Simulation summary

compound	symmetry	case	theory	remark	result
BH2F* → BHF* + H* on Mo(111)	-	-	RPBE//rev-vdW-DF2	not checked against measurements	ΔE_rxn (species adsorbed separately) -0.21 eV
surface-hydroxylated m-HfO2(-111) (2.3 OH_t and 2.3 OH_br per nm²)	-	surface O atom (bonded to H and Hf, and to Hf of the adsorbate; 0.3 Å above the adsorbate-free surface's top heavy atom) beside the adsorbed product of the step O-HfI3* + H2O → O-HfI2(OH)* + HI (earlier: HfI4 binds at O-H and loses I as HI), coverage 0.76 × 10¹⁴ cm⁻²	PBEsol ΔSCF on r²SCAN+rVV10 geometries	its lab check passed, but had no case like this; the product may have lower forms	BE(O 1s) relative to E_vac of the surface prior to adsorption (single-line experimental calibration) 536.76 eV; ΔBE(O 1s) vs. the substrate peak 1.41 eV
coherent, periodic (001) multilayer of perovskite-phase SrTiO3 and BaZrO3	-	3/1 cation-layer stacking, stress-free	r²SCAN+rVV10	not checked against measurements	ΔE vs. 0.75 SrTiO3 (perovskite) + 0.25 BaZrO3 (perovskite) 117.9 meV per formula unit
H at the Ir(111)/β-Si3N4(0001) coincidence interface	-	1 solute per 1.60 nm², 25:3 surface unit cell match, twist angle 30°, Si3N4 strain 3.2% and 3.2%	PBEsol	the same calculation in r2SCAN missed its lab check; an idealized interface, with no sites tried inside the Si3N4; includes a transfer of charge that parted faces wouldn't have	Rice-Wang change in work of separation per solute atom, solute on the Si3N4 fracture surface (negative if embrittling) -0.51 eV
unsupported (100) nanosheet comprising 6 cationic layers of orthorhombic Pca21-HfO2	-	polar c direction, nothing adsorbed, each 51 Å² 1×2 cell with 1 O vacancy and 2 La in place of Hf, La in the top cation plane	r²SCAN+rVV10	not checked against measurements; the doped film is only metastable	site-averaged lanthanum effective coordination number 5.05; avg. bond length (La) 2.380 angstrom; mean Bader charge qB of lanthanum 2.13 e; shortest La–La distance 4.32 angstrom; smallest separation between lanthanum and a vacant oxygen site 2.03 angstrom; average change in the vectors between bonded atoms far from any dopant 0.05 angstrom
amorphous indium zinc oxide with an atomic In:Zn ratio of 1:5	-	O atom (bonded to 1 In and 3 Zn at 1.94 to 2.12 Å), undefected host, quenched structure no. 2	LAK on r²SCAN geometries	such values missed their lab check; a learned potential made the glass	¹⁷O quadrupole coupling constant (C_Q) 1.75 MHz
amorphous indium gallium oxide with an atomic In:Ga ratio of 1:5	-	H atom (of a hydroxyl; nearest O at 0.992 and 1.61 Å; its O has Ga at 1.97 Å (which has 6 O), In at 2.21 Å (5 O), In at 2.63 Å (5 O)) at interstitial H (charge -1; as a hydroxyl; nearest metals Ga at 2.4 Å, Ga at 2.4 Å, In at 2.5 Å, In at 2.6 Å and Ga at 3.0 Å)	LAK on r²SCAN geometries	such values missed their lab check, which had only other elements; a learned potential made the glass; metals trap two of the electrons, and in HSE06 such forms are almost never as stable as charge +1	electric quadrupole coupling constant C_Q of the ²H nucleus 0.202 MHz; electric-field-gradient (EFG) asymmetry η 0.09
second transition state in the aqueous cleavage of the Si-O bond of Si(OSi(OH)3)2F-OSi(OH)3 (a cluster model of SiO2) by OH⁻	-	3 further explicit waters, etchant at 1 mol/L, associative path; at this point: Si-O breaks	ωB97M-V/SMD//B3LYP-D4	-	Si-O Wiberg bond order (bond to the leaving group) 0.23; intrinsic atomic orbital partial charge on the central silicon atom 1.95 e; net atomic charge of the leaving O from IAO population analysis -1.02 e
beta-SiC	-	hydrogen atom occupying a carbon lattice site (H_C), 1×10²⁰ cm⁻³ defects in the +1 charge state, H displaced on relaxation into an interstitial–vacancy-like pair, without phonon–carrier scattering	r²SCAN + T-matrix and Boltzmann transport	this method missed its lab check on dopants that give free carriers; the defect's scattering is probably a little low	mode-averaged phonon-defect scattering rate at ν = 2 THz 1.6 ns⁻¹; mode-averaged phonon-defect scattering rate at ν = 3 THz 15 ns⁻¹; mode-averaged phonon-defect scattering rate at ν = 4 THz 130 ns⁻¹; mode-averaged phonon-defect scattering rate at ν = 6 THz 150 ns⁻¹; mode-averaged phonon-defect scattering rate at ν = 8 THz 140 ns⁻¹; mode-averaged phonon-defect scattering rate at ν = 12 THz 100 ns⁻¹
β-Si3N4 (0001) facet functionalized with NH2 at 6.0/nm² and NH at 6.0/nm²	-	surface N atom (bonded to 2 Si, and to Zr of the adsorbate; 1.4 Å below the adsorbate-free surface's top heavy atom) beside the adsorbed product of the step N-H* + ZrCl4 → N-ZrCl3* + HCl, coverage 0.67 × 10¹⁴ cm⁻²	PBEsol ΔSCF on r²SCAN+rVV10 geometries	its lab check passed, but had no case like this; the product may have lower forms	BE(N 1s) relative to E_vac of the surface prior to adsorption (single-line experimental calibration) 400.10 eV; ΔBE(N 1s) vs. the substrate peak -0.45 eV
the gas-phase dissociation HfCpCl2 → HfCl2 + Cp	-	-	CCSD(T)//ωB97X-D3(BJ)	not checked against measurements; spin-contaminated	BDE at 0 K 4.63 eV
gas-phase dissociative electron attachment e⁻ + ZrCp(OH) → ZrCp + OH⁻	-	-	PBE0-D3(BJ)//ωB97X-D3(BJ)	not checked against measurements; a ground state's spin is unsure	Eth (thermochemical, 0 K) 3.87 eV
adsorbate-free Cu (111) facet	-	Cl atom (in Cl3MoO; bonded to Mo) of reacted MoOCl4 (split into Cl3MoO (on Cu) and Cl (on Cu)), coverage 1.14 × 10¹⁴ cm⁻²	r²SCAN on r²SCAN+rVV10 geometries	other products may be lower; a charge-transfer final state, so the main line may lie higher	q_Bader(Cl) with the core hole (hole charge included) 0.03 e; ΔN_Bader of the adsorbate (core-hole state minus ground state, overestimates charge transfer) 0.85
free-standing monolayer MoSi2N4	-	-	r²SCAN+rVV10	-	calculated E_gap 1.90 eV
diamond cubic Si	Fd-3m	Se on Si's site next to a vacancy of Si, charge -1, spin 1/2, about Cs symmetry, nucleus: Si with 4 Si at 2.36 Å, 4.05 Å from the atom with the most spin, mean of 2 alike	HSE06	sensitive to the k-mesh; rough, as it's sensitive to the k-mesh; the isotropic part lacks core polarization	²⁹Si A-tensor principal component of least magnitude -13.6 MHz; middle principal silicon-29 HFC value by magnitude -13.9 MHz; ²⁹Si principal hyperfine coupling constant of largest magnitude -20.1 MHz
zinc-blende GaSb	F-43m	interstitial O, in the lowest form on its migration path	r²SCAN	not checked against measurements	relaxation volume in charge state 0 14.5 Å^3
rhombohedral YOF	R-3m	H on O's site	r²SCAN with HSE06 band edges	the carriers may be the host's own; the host's gap may be too narrow; this method missed its lab check	transition level (1+/1-) above Ev 5.61 eV; transition level (1+/1-) below Ec 1.03 eV
amorphous Al2O3 with 7.2 OH per nm²	-	reaction [C2H3O2]* + MoO2Cl2 → Cl* + [C2H3O2]MoO2Cl* at a full inhibitor layer of acetic acid (bound by AcOH + OH* → C2H3O2* + H2O; 5.4 per nm²), less one molecule per cell,, 1.11 nm² cell, gas at 10 Pa	transition-state theory on HSE06-D3(BJ)//r²SCAN+rVV10	not checked against measurements; one patch of a glass that a learned potential made; the product can fall back, so it assumes a further step that takes 1 s; the reference layer relaxed to a lower form; the slab has a lower form; with estimated vibrations	common logarithm of the net per-site reaction rate in s⁻¹ at 250 °C, competition from other reactions ignored -11.3; common logarithm of the net per-site reaction rate in s⁻¹ at 400 °C, competition from other reactions ignored -11.9; common logarithm of the net per-site reaction rate in s⁻¹ at 550 °C, competition from other reactions ignored -12.3
ThCr2Si2-type SrPd2Sb2	-	r2SCAN-optimized geometry	LAK + Boltzmann transport with a constant mean free path	the same calculation in r2SCAN missed its lab check	Hall carrier concentration nH at 295 K (from the magnitude of the mean RH) 14.9 ×10²² cm⁻³; carrier Hall mobility normalised to a mean free path of 1 nm at 295 K 0.272 cm² V⁻¹ s⁻¹
CaAg2	Imma	r2SCAN structure, axes a < b < c	HSE06 + Boltzmann transport with a constant mean free path	not checked against measurements	[ρ(B) − ρ(0)]/ρ(0) (orbital, B ⊥ J, mean of three axes, Bλ = 100 T nm) 2.6 %; [ρ(B) − ρ(0)]/ρ(0) (orbital, B ⊥ J, mean of three axes, Bλ = 1000 T nm) 50 %; relative resistivity change from orbital motion in a longitudinal magnetic field, averaged over three axes at Bℓ = 100 T nm 1.6 %; relative resistivity change from orbital motion in a longitudinal magnetic field, averaged over three axes at Bℓ = 1000 T nm 24 %
polar orthorhombic (Pca2_1) HfO2, La on 6.25% of cation sites, compensating O vacancies on 1.56% of O sites, uncompensated O vacancies on 1.56% of O sites	-	stress-free, Hf30La2O62 SQS supercell, one configuration	r²SCAN+rVV10	not checked against measurements	Hill bulk modulus, BH 207 GPa; VRH shear modulus 107 GPa
gaseous BiS⁺	-	singlet, cation of: bismuth monosulfide	ωB97X-D3(BJ)	-	Hirshfeld charge on Bi 0.95 e; Hirshfeld charge on S 0.05 e
the gas-phase reaction TiCp(NMe2)3 + HF → TiF(NMe2)3 + CpH	-	-	transition-state theory on PBE0-D3(BJ)	not checked against measurements; the barrier from the reactants' complex may be much higher	log10(k_obs/s⁻¹) under pseudo-first-order conditions, 100 Pa co-reactant, 200 °C -2.0; log10(k_obs/s⁻¹) under pseudo-first-order conditions, 100 Pa co-reactant, 300 °C -1.2; log10(k_obs/s⁻¹) under pseudo-first-order conditions, 100 Pa co-reactant, 400 °C -0.7
180° ferroelectric domain wall lying in the (10-10) plane of wurtzite GaP	-	IDB* boundary on {10-10}, +3% equibiaxial strain ⊥ c	r²SCAN+rVV10	this method missed its lab check	wall-normal expansion 9 pm
gas-phase negative ion formation via e⁻ + MoHCl → MoH⁻ + Cl	-	-	B2GP-PLYP-D3(BJ)//ωB97X-D3(BJ)	not checked against measurements; a ground state's spin is unsure; spin-contaminated	Eth (thermochemical, 0 K) 3.51 eV
amorphous mixed oxide of indium, gallium and zinc in the atomic proportions 1:1:2	-	O atom (bonded to 2 In and 1 Ga; 3.98 Å from the defect) at an O vacancy holding two H (charge +2; as one H on metal and a hydroxyl; the missing O was bonded to 1 In and 3 Zn; nearest metals Zn at 2.0 Å, Zn at 2.0 Å, In at 2.1 Å, Zn at 2.4 Å and Zn at 3.6 Å)	LAK on r²SCAN geometries	such values missed their lab check; a learned potential made the glass	¹⁷O quadrupole coupling constant (C_Q) 4.55 MHz
Si–N bond cleavage in SiH2(NH2)-NHSiH3 (a cluster model of H-rich nitride or polysilazane) by OH⁻ in aqueous solution	-	microsolvated by 3 extra waters, 1 mol/L etchant, associative route, not the most favorable path found	LC-ωPBE-D3(BJ)/SMD//B3LYP-D4	this method missed its lab check; ωB97M-V's Si-N barriers are far below those from measured etch rates	free energy of activation ΔG_act (25 °C, max. rise from reactants or any prior minimum) 54.4 kJ mol⁻¹
fluorine-on-oxygen substitutional defect in amorphous indium-gallium-zinc oxide (In:Ga:Zn molar ratio of 3:1:2)	-	charge +1, as a fluoride ion, with F bonded to Zn at 2.09 Å, Zn at 2.13 Å, In at 2.16 Å	r²SCAN	a learned potential made the glass	highest defect-mode frequency in the harmonic, fixed-host approximation 359 cm⁻¹; Bader charge on that F atom -0.79 e
third transition structure along the Si–N scission pathway for the aqueous reaction of NH2O⁻ with silicon nitride modeled as a Si(NHSiH3)2F-NHSiH3 cluster	-	3 further explicit waters, etchant at 1 mol/L, associative path; at this point: Si-N breaks	ωB97M-V/SMD//B3LYP-D4	-	Si-N Wiberg bond order (bond to the leaving group) 0.14; intrinsic atomic orbital partial charge on the central silicon atom 1.85 e; net atomic charge of the leaving N from IAO population analysis -1.02 e
the gas-phase dissociative electron attachment e⁻ + InMe2(NHMe) → InMe(NHMe)⁻ + CH3	-	-	B2GP-PLYP-D3(BJ)//ωB97X-D3(BJ)	not checked against measurements	Eth (thermochemical, 0 K) 1.13 eV
one He atom on free-standing monolayer h-BN with a four-atom hole (one N and its three neighbours) whose 6 rim atoms each carry one H	-	at the top of the permeation barrier	r²SCAN+rVV10	-	frozen-sheet ν̃_harm of the highest guest mode 408 cm⁻¹; 2nd highest guest harmonic frequency in the rigid-sheet approximation 296 cm⁻¹; imaginary frequency νi of the reaction-coordinate mode (fixed membrane) 145 cm⁻¹
Ge–O scission in SiGe oxide by F⁻(aq) (cluster model: Ge(OH)3-OSiH3)	-	explicit solvation by 3 further H2O, 1 mol dm⁻³ etchant, by an associative mechanism	r²SCAN-D4/SMD//B3LYP-D4	this method missed its lab check	free energy of activation ΔG_act (25 °C, max. rise from reactants or any prior minimum) 42.9 kJ mol⁻¹; log10 of the pseudo-first-order Eyring rate constant per bond in s⁻¹ at 25 °C and 1 mol/L etchant 5.3